Simulation summary

NbVRu2 [P4/mmm]; DFT-LDA (remark: doubtful: it includes the strain energy of another functional's geometry); formation energy -0.2 eV/atom